Task: estimate the PBEsol+DMFT result for Pt$_{2}$CoFe [#123] (with the lattice vectors of MoCoPt$_{2}$).
Answer: largest local d moment surviving at long times in the paramagnet 2.797 μ_B and largest instantaneous d-shell magnetic moment 2.967 μ_B

Task: estimate the HSE06 result for Sn$_{3}$NbSe$_{8}$ [#164].
Answer: calculated band gap 0.0 eV

Task: estimate the GGA-PBEsol result for AlHf$_{7}$C$_{2}$N$_{2}$ [#25].
Answer: average volume per atom 15 A^3/atom

Q: What does GAM give for CuCo$_{4}$Se$_{8}$ [#216] (+1% equibiaxial strain in (111))?
A: The density of states within about 0.4 eV of the Fermi energy is 0.723 states/eV per atom, the E(ε) − E(0) is 0.756 meV/atom and the avg. in-plane stress (+ = tension) is 0.743 GPa.

Q: What does LDA give for IrMo$_{3}$V$_{4}$ [#123]?
A: The density of states within about 0.2 eV of the Fermi energy is 0.874 states/eV per atom.

Q: What does r²SCAN give for Hf4TiV [Amm2]?
A: The average volume per atom is 20 A^3/atom.

Q: What does PBEsol+DMFT give for TiHf$_{3}$N$_{2}$ [#38]?
A: The largest local d moment surviving at long times in the paramagnet is 0.078 μ_B, the largest instantaneous d-shell magnetic moment is 1.505 μ_B and the mass enhancement m*/m is 1.056.

Task: estimate the SOGGA11 result for AuCuSe [Cmcm].
Answer: ΔE$_{f}$ 0.0 eV atom⁻¹

Q: What does GGA-PBEsol give for La$_{2}$P [#139] ((001) in-plane biaxial strain of -2.25%, no out-of-plane cell relaxation)?
A: The density of states within about 0.2 eV of the Fermi energy is 1.192 states/eV per atom, the E(ε) − E(0) is 13.51 meV/atom and the avg. in-plane stress (+ = tension) is -3.867 GPa.

Q: What does GGA-PBEsol give for NiPtCoFe [#10] (+1% equibiaxial strain in (100))?
A: The unit-cell edge length a is 4.321 angstrom, the lattice parameter b is 2.660 angstrom, the c-axis lattice parameter is 4.445 angstrom, the density is 12.59 g/cm^3, the average nearest-neighbor distance ⟨d$_{NN}$⟩ is 2.537 angstrom and the smallest first-neighbour distance of cobalt is 2.537 angstrom.

Task: estimate the HSE06+D3 result for C22H16N2 [P21/c].
Answer: calculated lowest direct band-gap energy E$_{dir}$ 2.956 eV

Q: What does GGA-PBEsol give for Al$_{4}$PtNiCo$_{10}$ [#44] (uniaxial strain ε = -1.5% along [100])?
A: The calculated band gap is 0.0 eV.